DFT results

| crystal | space group | case | method | remark | result | expt. |
|---|---|---|---|---|---|---|
| cubic V₃Si | - | Mo(Si), 1 out of 8 | DFT (PBEsol) | - | density of states within about 0.4 eV of the Fermi level 1.128 states/eV per atom | - |
| γ′-Ni₃Al | Pm3̄m | Pb(Ni), 8.33% Pb substitution | r2SCAN meta-GGA | doubtful: the average over energy may be far from the value at the Fermi level itself, and can even change the other way | density of states within about 0.4 eV of the Fermi level 0.626 states/eV per atom | - |
| Mg3HgS4 | P-43m | Na substituting for Mg, 1 in 12 | HSE06 hybrid DFT | - | calculated widest gap near the Fermi level 2.816 eV; calculated gap between filled and empty levels 0.000 eV | - |
| Sc2HfN3 | P-3m1 | P substituting for N (next to 3 Hf and 3 Sc), 1 in 12 | HSE06 hybrid DFT | - | substitution energy 3.45 eV | - |
| Ni₅Ge | Cmme | (110) facet, 6.0 Å thick | HSE06 hybrid DFT | doubtful: it includes the strain energy of another functional's geometry | surface energy 1.33 J/m2 | - |
| NiAgCu₂ | I4/mmm | (100) facet, 3.7 Å thick | EAM (force field) | - | surface energy 1.33 J/m2 | - |
| Ta₂AlC | R3m | (112̄0) facet, 7.7 Å thick | r2SCAN meta-GGA | - | calculated band gap 0.00 eV | bulk Ta2AlC (211 MAX phase, P63/mmc): band gap = 0 eV (a metal, no gap) |
| AlB₂ | P6/mmm | (112̄0) facet, 9.0 Å thick | LDA (VWN) | - | density of states within about 0.2 eV of the Fermi level 0.206 states/eV per atom | - |